Calculated properties

Ru5Pt3 (space group P-6m2), +2.4% biaxial strain in the (0001) plane, other dimensions held | optB88-vdW | DOS within ~0.2 eV of EF 1.207 states/eV per atom
InGaNAs (space group No. 156) | GGA-PBEsol | DOS within ~0.2 eV of EF 0.125 states/eV per atom
B2 NiBe | r2SCAN meta-GGA | DOS within ~0.2 eV of EF 0.445 states/eV per atom | mean Fermi velocity ⟨vF⟩ 4.309 10⁵ m/s
ordered BaGeSe1.5Te1.5 (space group No. 8) | GGA-PBE | DOS within ~0.2 eV of EF 0.422 states/eV per atom
Pd3Au3Sn2 (space group No. 166) | GGA-PBEsol | DOS within ~0.2 eV of EF 0.381 states/eV per atom
SrCdO2 (space group No. 123), constrained to the SrFeO2 lattice | GGA-PBEsol | DOS within ~0.2 eV of EF 0.160 states/eV per atom | mean Fermi velocity ⟨vF⟩ 6.889 10⁵ m/s | shear modulus (VRH average) 76.99 GPa | Young's modulus (Voigt–Reuss–Hill average) 207.0 GPa | elastic modulus C11 670.7 GPa | elastic modulus C12 250.9 GPa
BaHfGe2Cl (space group No. 9), -1.2% strain applied along the [100] axis | r2SCAN meta-GGA | DOS within ~0.2 eV of EF 0.363 states/eV per atom | strain-induced change in total energy 0.857 meV per atom | uniaxial tensile stress (negative in compression) -0.704 GPa
ReSSe, 2D sheet, constrained to the WSSe lattice | GGA-PBE | DOS within ~0.2 eV of EF 0.355 states/eV per atom
CaPbNb2O6 (space group No. 123) | PW91 | DOS within ~0.2 eV of EF 0.329 states/eV per atom
SnCdGe2P4 (space group No. 8) | GGA-PBEsol | DOS within ~0.2 eV of EF 0.374 states/eV per atom
RuNbO4 (space group No. 65) | AM05 | DOS within ~0.2 eV of EF 0.654 states/eV per atom
WNi2Al (space group No. 225) | revPBE | DOS within ~0.2 eV of EF 0.668 states/eV per atom | mean Fermi velocity ⟨vF⟩ 3.826 10⁵ m/s
SnSeTe (space group No. 156), constrained to the ZrSeTe lattice | DFT-LDA | DOS within ~0.2 eV of EF 0.452 states/eV per atom | mean Fermi velocity ⟨vF⟩ 6.223 10⁵ m/s
ordered Hf0.5Zr0.5Si (space group No. 26), strained +2.4% in shear between [001] and [010] | GGA-PBEsol | DOS within ~0.2 eV of EF 0.256 states/eV per atom
EuGe2 (space group No. 191) | GGA-PBE (remark: doubtful) | DOS within ~0.2 eV of EF 0.687 states/eV per atom | degree of spin polarisation around EF 44.22 %
ordered FeS0.25Te0.75 (space group No. 38) | PBE+D3(BJ) | DOS within ~0.2 eV of EF 0.708 states/eV per atom | degree of spin polarisation around EF 11.92 % | maximum atom-resolved spin moment 1.920 μB | energy relative to the Pmm2 phase 4.63 meV per atom
Co3Ta2Si4 (space group P-3m1) | DFT-LDA | DOS within ~0.2 eV of EF 0.449 states/eV per atom
Si2HfMo2N5 (space group No. 160), constrained to the Si2VMo2N5 lattice | r2SCAN meta-GGA | DOS within ~0.2 eV of EF 0.287 states/eV per atom
CoFe (space group No. 11) | TPSS | DOS within ~0.2 eV of EF 0.716 states/eV per atom | mean Fermi velocity ⟨vF⟩ 3.862 10⁵ m/s | degree of spin polarisation around EF -61.21 % | maximum atom-resolved spin moment 2.683 μB; vs expt.: CoFe (ordered CsCl type, Pm-3m): ordered moment = 3.05 μB (for Fe, approximate)
MnSnO3 (space group No. 161) | GGA-PBEsol (remark: doubtful) | DOS within ~0.2 eV of EF 0.085 states/eV per atom
1T-TiTe2 (space group No. 164), under an applied pressure of 2 GPa | PBE+D3(BJ) | DOS within ~0.2 eV of EF 0.468 states/eV per atom | mean Fermi velocity ⟨vF⟩ 4.818 10⁵ m/s | orientationally averaged unscreened plasma frequency 3.690 eV | in-plane Drude plasma frequency 4.183 eV | Drude plasma energy ħω_p along the c axis 2.419 eV | orientationally averaged ρλ figure of merit 18.93 10⁻¹⁶ Ω m²
Ti3VSi3Ge (space group Pm), +1% biaxial strain in the (010) plane | GGA-PBE | DOS within ~0.2 eV of EF 0.628 states/eV per atom
Os (space group P63/mmc) | DFT-LDA | DOS within ~0.2 eV of EF 0.595 states/eV per atom | mean Fermi velocity ⟨vF⟩ 7.966 10⁵ m/s
PtPd3Ni2Si3 (space group No. 38), +2% strain applied along the [100] axis | GGA-PBEsol | DOS within ~0.2 eV of EF 0.227 states/eV per atom | strain-induced change in total energy 1.341 meV per atom | uniaxial tensile stress (negative in compression) 1.813 GPa
MnCo6Pt (space group No. 123), ε = +2% along [110], all other strain components zero | GGA-PBEsol (remark: doubtful) | DOS within ~0.2 eV of EF 1.150 states/eV per atom | degree of spin polarisation around EF -58.28 % | maximum atom-resolved spin moment 2.605 μB | strain-induced change in total energy 5.758 meV per atom | uniaxial tensile stress (negative in compression) 7.971 GPa
face-centered cubic Pd | TPSS | DOS within ~0.2 eV of EF 2.138 states/eV per atom | mean Fermi velocity ⟨vF⟩ 2.870 10⁵ m/s
TaTi2VSi4 (space group No. 47) | GGA-PBEsol | DOS within ~0.2 eV of EF 0.549 states/eV per atom
CsCl-type RuSi (space group Pm-3m) | GGA-PBEsol (remark: doubtful) | DOS within ~0.2 eV of EF 0.126 states/eV per atom
face-centered cubic Al | SCAN | DOS within ~0.2 eV of EF 0.388 states/eV per atom | mean Fermi velocity ⟨vF⟩ 14.57 10⁵ m/s
RuNiSi4 (space group No. 166), under an applied pressure of 2 GPa | LAK | DOS within ~0.2 eV of EF 0.305 states/eV per atom
PbGaGeH (space group No. 156) | GGA-PBEsol | DOS within ~0.2 eV of EF 0.145 states/eV per atom
V2AlC MAX phase (space group No. 194), +1.2% strain applied along the [11-20] axis | r2SCAN meta-GGA | DOS within ~0.2 eV of EF 0.550 states/eV per atom | strain-induced change in total energy 1.596 meV per atom | uniaxial tensile stress (negative in compression) 3.514 GPa